optB88-vdW//rev-vdW-DF2 gives CCHCHCHCC adsorbed on RuAl(110) exposing both Al and Ru atoms (remark: the same calculation in rev-vdW-DF2 missed its lab check) a formation energy (against CH4(g) and H2(g)) of 6.50 eV.
optB88-vdW//rev-vdW-DF2 gives Hf(NH)Br₄ adsorbed on HfN(100) exposing both Hf and N atoms (remark: the same calculation in rev-vdW-DF2 missed its lab check) a formation energy (against Hf(s), HBr(g), NH3(g) and H2(g)) of -11.71 eV.
rev-vdW-DF2 gives CH₃NH/Pt(111) (remark: this method missed its lab check) a formation energy (against CH4(g), NH3(g) and H2(g)) of 0.61 eV.
optB88-vdW//rev-vdW-DF2 predicts that NH₂NH on Me-amd-precovered Ir(111) (2.5 Me-amd/nm²) (1.61 nm² cell, Me-amd: N,N'-dimethylacetamidinate) (remark: the same calculation in rev-vdW-DF2 missed its lab check on clean surfaces) has a formation energy (against NH3(g) and H2(g)) of 0.94 eV.
HSE predicts that interstitial Cl near the interface of HfO2/SiO2 on Si(001) (model 2) (1.7 Å into the amorphous SiO2 from interface 4, the lower (001) face of Si against SiO2, bonded to 1 Si at charge +1, bonded to 1 Hf + 1 Si at charge -1, Fermi level at the VBM of Si, against Cl2 molecules) (remark: one site in one model; its rebonding leaves an atom further out short of a bond; not converged with the cell's size; not checked against measurements) has a formation energy (charge +1) of -0.87 eV.
r²SCAN gives an O vacancy near the interface of amorphous HfO2 on amorphous Al2O3 (0.1 Å into the amorphous Al2O3 from interface 1, at a site bonded to 1 Al + 2 Hf, Fermi level at the VBM of amorphous HfO2, against O2 molecules) (remark: one site in one model; the defect moves or rebonds away from this site; a lower structure may be missing; not checked against measurements) a formation energy (charge +2) of -1.23 eV.
HISS gives Ti on Hf's site near the interface of monoclinic HfO2(001) on amorphous SiO2 (0.8 Å into the monoclinic HfO2 from interface 2, at a site bonded to 7 O, Fermi level at the VBM of monoclinic HfO2, against hcp Ti and hcp Hf) (remark: one site in one model; a hybrid's energy for a metal is a doubtful reference; not checked against measurements) a formation energy (charge 0) of 1.33 eV, a formation energy (charge -1) of 6.15 eV and a formation energy (charge -2) of 13.32 eV.
optB88-vdW//rev-vdW-DF2 predicts that CHCHCHCHCHCHO/Rh(100) (remark: the same calculation in rev-vdW-DF2 missed its lab check) has a formation energy (against CH4(g), H2O(g) and H2(g)) of 4.57 eV.
optB88-vdW//rev-vdW-DF2 predicts that atomic H adsorbed on Co/Si-terminated CoSi(100) precovered with 1.9 (EtCp) per nm² (1.56 nm² of surface per periodic cell) (remark: the same calculation in rev-vdW-DF2 missed its lab check on clean surfaces) has a formation energy (against H2(g)) of -0.23 eV.
r²SCAN gives interstitial O near the interface of Al2O3 on Ge(001) (0.5 Å into the Ge from interface 2, the lower (001) face of Ge against Al2O3, bonded to 3 Ge at charge 0, bonded to 1 Al + 2 Ge at charge -2, Fermi level at the VBM of Ge, against O2 molecules) (remark: one site in one model; not converged with the cell's size; not checked against measurements) a formation energy (charge 0) of -2.00 eV.
HSE predicts that Si on Hf's site near the interface of amorphous HfO2 on amorphous InGaZn4O7 (1.2 Å into the amorphous HfO2 from interface 1, at a site bonded to 5 O, Fermi level at the VBM of amorphous InGaZn4O7, against Si and hcp Hf) (remark: one site in one model; includes a wider rearrangement of the stack; a hybrid's energy for a metal is a doubtful reference; not checked against measurements) has a formation energy (charge 0) of 1.70 eV.
optB88-vdW//rev-vdW-DF2 predicts that adsorbed CH on CoAl(110) (mixed Al/Co termination, AlCl precoverage 4.4 nm⁻²) (0.91 nm² of surface per periodic cell) (remark: the same calculation in rev-vdW-DF2 missed its lab check on clean surfaces) has a formation energy (against CH4(g) and H2(g)) of 0.98 eV and a change in adsorption energy from the clean surface (positive if weaker) of 0.05 eV.
HISS gives interstitial C near the interface of SiO2 on 4H-SiC(1-100) (5.1 Å into the amorphous SiO2 from interface 2, bonded to 1 O + 1 Si at charge +2, bonded to 1 O + 2 Si at charge -2, Fermi level at the VBM of 4H-SiC, against graphite) (remark: one site in one model; not checked against measurements) a formation energy (charge +1) of 2.52 eV.
HSE predicts that an O vacancy near the interface of SiO₂ on Si-strained Si₀.₇₅Ge₀.₂₅(110) (molecular O₂ reference state, Fermi level at Ev of Si₀.₇₅Ge₀.₂₅, site bonded to 2 Si lying 0.3 Å into amorphous SiO₂ from interface 1) (remark: one site in one model; includes a wider rearrangement of the stack; not checked against measurements) has a formation energy (charge -1) of 7.04 eV and a formation energy (charge -2) of 8.01 eV.
optB88-vdW//rev-vdW-DF2 gives Al(hfac)Cl adsorbed on Al/Cu-terminated θ-CuAl2(101) (hfac: hexafluoroacetylacetonate) (remark: the same calculation in rev-vdW-DF2 missed its lab check) a formation energy (against Al(s), HCl(g), H2O(g), CH4(g), HF(g) and H2(g)) of 4.48 eV.
optB88-vdW//rev-vdW-DF2 predicts that SiH3SiHSiH3 adsorbed on Si-terminated TaSi2(10-12) precovered with 3.9 N(CH3)2 per nm² (1.53 nm² cell) (remark: the same calculation in rev-vdW-DF2 missed its lab check on clean surfaces; the layer rearranges into a higher form than its reference, and a lower one may exist; an adsorbed state may be short-lived) has a formation energy (against SiH4(g) and H2(g)) of -0.24 eV.
RPBE//rev-vdW-DF2 predicts that BH₂ on B-precovered Ru(0001) (23.6 B/nm²) (1.02 nm² of surface per periodic cell) (remark: the same calculation in rev-vdW-DF2 missed its lab check on clean surfaces; the layer has a lower arrangement that the search missed; the search may have missed a lower arrangement of the layer) has a formation energy (against BH3(g) and H2(g)) of -1.48 eV and a change in adsorption energy from the clean surface (positive if weaker) of 0.30 eV.
HISS gives gallium vacancy in the vicinity of the interface between a pseudomorphic Al₀.₅Ga₀.₅N layer and GaN(0001) (d = 6.2 Å into GaN from interface 1, the (0001) (Ga-polar) face of GaN against Al₀.₅Ga₀.₅N, 4-fold N coordination, Fermi level at the GaN valence-band maximum, vs. α-Ga) (remark: one site in one model; a hybrid's energy for a metal is a doubtful reference; not checked against measurements) a formation energy (charge 0) of 7.96 eV, a formation energy (charge -1) of 9.76 eV, a formation energy (charge -2) of 12.04 eV and a formation energy (charge -3) of 14.74 eV.
DD-PBE0 predicts that oxygen vacancy in amorphous indium–gallium–magnesium oxide (In:Ga:Mg atomic ratio 1:1:1) (mean across sites, EF at CBM, reservoir ½O₂) (remark: a learned potential made the glass; not checked against measurements; at some sites another trap is over 1 eV lower) has a formation energy (charge 0) of 3.77 eV.
RPBE//rev-vdW-DF2 gives Rh(CH₂CHCH₂)/RhSi(011) (MnP-type, b < a < c setting, Si-terminated) with 15.2 Si/nm² preadsorbed (1.58 nm² of surface per periodic cell) (remark: the same calculation in rev-vdW-DF2 missed its lab check on clean surfaces) a formation energy (against Rh(s), CH4(g) and H2(g)) of 2.28 eV and a change in adsorption energy from the clean surface (positive if weaker) of -0.54 eV.
r²SCAN predicts that an interface-adjacent O interstitial in the Al₂SiO₅/GaN(0001) heterostructure (1.3 Å into the GaN from interface 2, the N face, (000-1), of GaN against Al2SiO5, bonded to 4 Ga at charge +2, bonded to 3 Ga at charge -2, Fermi level at the VBM of GaN, against O2 molecules) (remark: one site in one model; not checked against measurements) has a formation energy (charge +1) of -0.02 eV and a formation energy (charge 0) of 0.65 eV.
r2SCAN+rVV10//rev-vdW-DF2 gives SiHCl₂ adsorbed on Si-terminated NbSi₂(101̄2) precovered with 11.7 F per nm² (1.53 nm² of surface per periodic cell) (remark: the same calculation in rev-vdW-DF2 missed its lab check on clean surfaces; the surface itself rearranges; the layer has a lower arrangement that the search missed; may include a further rebuilding of the surface) a formation energy (against HCl(g), SiH4(g) and H2(g)) of -2.62 eV.
r²SCAN gives interstitial fluorine in amorphous gallium zinc oxide (Ga:Zn = 1:2) (site where it relaxes to a fluoride ion in the -1 charge state, d(F–Zn) = 1.91, 2.11, 2.32 Å, EF = EC, μ_F = ½E(F₂)) (remark: a learned potential made the glass; not checked against measurements; one site in one model) a formation energy (charge -1) of -3.81 eV.
r²SCAN predicts that interstitial H near Si₃N₄ on polar GaN faces (2.5 Å into the GaN from interface 2, the N face, (000-1), of GaN against Si3N4, bonded to 1 N at charge +1, bonded to 2 Ga at charge -1, Fermi level at the VBM of GaN, against H2 molecules) (remark: one site in one model; the H stays a proton, with its electrons on the stack's own atoms; not checked against measurements) has a formation energy (charge 0) of 1.70 eV.